ferroelectric o-phase (Pca21) Hf0.5Zr0.5O2 (001) layer between two grounded Mo (110) contacts, 8 cation planes thick, ordered alloy, bcc Mo strained to fit the film, abrupt single-domain model, polarization counted from cubic fluorite, with 1/2 O added and 1/2 H added for each outermost cation at its top interface, polarized away from the top interface | LDA on r2SCAN+rVV10 geometries (remark: not checked against measurements) | out-of-plane electric field in the film (negative if it opposes the polarization) -2.0 MV/cm
hydrogenated amorphous silicon-carbon alloy (a-SiC:H) with 42 at.% H (model composition Si40C44H60), one CO2 molecule, at one cell's lowest site, centred 2.87 Å from the nearest atom of the undisturbed glass, closest contact O to H 2.44 Å | rev-vdW-DF2 on r2SCAN+rVV10 geometries (remark: not checked against measurements; the glass is a bond-switching model; for the intact gas, which may also react with the glass) | solution energy (from the free gas, negative if bound) -0.40 eV
bixbyite In2O3 (Ia-3), interstitial Cu, in the lowest form on its migration path | DFT (r2SCAN) (remark: not checked against measurements) | lowest principal value of the elastic dipole (positive if it expands the crystal) (charge +1, Fermi level at the valence band top) 7.6 eV | middle principal value of the elastic dipole (positive if it expands the crystal) (charge +1, Fermi level at the valence band top) 14.3 eV | highest principal value of the elastic dipole (positive if it expands the crystal) (charge +1, Fermi level at the valence band top) 14.9 eV
amorphous SiO2 with 4.1 OH/nm², reaction [C4H7O2]* + MoO2Cl2 → Cl* + [C4H7O2]MoO2Cl at a full inhibitor layer of butanoic acid (bound by nPrCOOH + OH* → C4H7O2* + H2O; 3.4 per nm²), less one molecule per cell,, 1.45 nm² cell, gas at 10 Pa | transition-state theory on rev-vdW-DF2//r2SCAN+rVV10 (remark: not checked against measurements; from a constrained structure, not a true saddle; one patch of a glass that a learned potential made; the slab has a lower form; with estimated vibrations) | log10 of the rate constant of the reaction from the adsorbed state in s⁻¹ (400 °C) 1.9
Ir(MeCp)(chd) adsorbed on Ir(111) precovered with 5.0 O per nm², 1.61 nm² cell, chd: 1,3-cyclohexadiene | rev-vdW-DF2 (remark: this method missed its lab check on clean surfaces) | adsorption energy (negative if bound) -1.38 eV | change in adsorption energy from the clean surface (positive if weaker) -0.20 eV
reaction intermediate of ScCl3 + BH3 → ScHCl2 + BH2Cl (ligand exchange, gas phase), singlet, with both the old and the new bonds | ωB97X-D3(BJ) | B-Cl distance (bond that the reaction forms) 1.98 Å | B-Cl Mayer bond order (bond that the reaction forms) 0.74
H on the O sublattice at the 180° domain boundary on (010) in polar orthorhombic Hf0.5Zr0.5O2 (Pca2_1, No. 29), with the tetragonal pattern reversed and the polar layers in register, which is locally Pbca, cations ordered in planes that alternate along c, charge +1, defect at (0.25, 0.75, 0.25) of the non-polar parent's cell, 3-fold O site, one defect per 53 Å² of wall, wall moving with oxygen crossing the cation plane | LDA on r2SCAN+rVV10 geometries (remark: not checked against measurements) | barrier for the same area of wall without the defect 0.766 eV
Si-terminated bare CoSi2(111) surface (outermost trilayer Si-Co-Si), S atom (bonded to 2 O, and to Co of the surface) of intact adsorbed SO2, coverage 0.91 per nm² | r2SCAN ΔSCF on r2SCAN+rVV10 geometries (remark: not checked against measurements) | core-level S 2p3/2 binding-energy shift (relative to S bonded to 2 O in gaseous SO2, after adding the adsorbate-free surface's work function) -4.51 eV | initial-state part of the S 2p3/2 shift (relative to S bonded to 2 O in gaseous SO2, after adding the adsorbate-free surface's work function) -0.29 eV | final-state (screening) part of the S 2p3/2 shift (relative to S bonded to 2 O in gaseous SO2, after adding the adsorbate-free surface's work function) -4.22 eV
clean monoclinic HfO2(-111) surface, band of the C-H stretch of CH3 bonded to N (the highest in wavenumber of 3 such; one mode per cell) at the reacting site after the step SiMe3(NMe2) → SiMe3* + NMe2*, 1.3 nm² cell | DFT (PBEsol) (remark: not checked against measurements; the product may have lower forms) | infrared intensity (per cell, field normal to the surface) 0.0 km/mol
bare Cu(111), reaction Ru(tmm)(CO)3 → Ru(tmm)(CO)2* + CO* (Ru(tmm)(CO)3 = tricarbonyl(trimethylenemethane)ruthenium) at a full inhibitor layer of butylamine (bound by BuNH2 → C4H10N* + ½ H2; 6.1 per nm²), 1.48 nm² cell, gas at 10 Pa | transition-state theory on optB88-vdW//r2SCAN+rVV10 (remark: not checked against measurements; a surface atom is drawn up, over an unknown barrier; from a constrained structure, not a true saddle; with estimated vibrations) | log10 of the rate constant of the reaction from the adsorbed state in s⁻¹ (250 °C) -30.6
(Li, In) co-doped layered hexagonal ZnO with 4.17% Li and 4.17% In on the cation sites, layers held flat, stress-free, one quasi-random Zn44Li2In2O48 cell | r2SCAN+rVV10 | effective coordination number of Zn 4.4 | mean bond length of Zn 2.023 Å | effective coordination number of Li 4.1 | mean bond length of Li 2.039 Å | effective coordination number of In 4.9 | mean bond length of In 2.101 Å
a shorted capacitor of wurtzite Al0.67Sc0.33N (0001) between W-ended WN(0001) electrodes, 8 cation planes thick, ordered alloy with zigzag chains of the rarer cation, NiAs-type WN strained to fit the film, abrupt single-domain model | spin-polarized r2SCAN+rVV10 on geometries relaxed without spin (remark: the same calculation in HSE06 missed its lab check) | electron barrier (interface that the polarization points away from) 0.59 eV | electron barrier (interface that the polarization points toward) 1.55 eV | hole barrier (interface that the polarization points away from) 2.76 eV | hole barrier (interface that the polarization points toward) 1.81 eV
the gas-phase ion-pair formation e⁻ + SbOF3 → SbF3⁺ + O⁻ + e⁻ | ωB97M-V//ωB97X-D3(BJ) (remark: not checked against measurements; unsure, as CCSD(T) disagrees) | thermochemical threshold energy at 0 K 12.30 eV
Pca2₁ ZrO2 with 6.25% Gd on cation sites, compensated by vacancies on 1.56% of O sites, (001) film at 0% biaxial strain, one quasi-random Zr30Gd2O63 cell | r2SCAN+rVV10 | mean Born effective charge of Gd 4.06 e | mean Born effective charge of Zr 5.35 e | mean Born effective charge of O -2.68 e
regular Si-O bond near the interface of HfO2/SiO2 on Si(001), 1.7 Å into the amorphous SiO2 from interface 1, the upper (001) face of Si against SiO2, total charge 0, reaction: among the atoms of Si-O + H2O, a step that breaks Hf-O and O-H and forms O-H and Si-O | DFT (r2SCAN) (remark: one path at one site in one model; a more direct path may be much lower; not checked against measurements) | energy of the transition state relative to the neutral site alone and H2O in the gas 1.37 eV
amorphous Al2O3 with 7.2 OH/nm², reaction O-H* + Hf(MeCp)2Me(OMe) → O-Hf(MeCp)2Me* + MeOH (Hf(MeCp)2Me(OMe) = methoxo(methyl)bis(methylcyclopentadienyl)hafnium), 2.22 nm² cell | rev-vdW-DF2//r2SCAN+rVV10 (remark: r2SCAN+rVV10 missed its lab check on barriers; a lower path may exist; one patch of a glass that a learned potential made; the slab has a lower form) | transition-state energy (relative to the separated reactants) -0.52 eV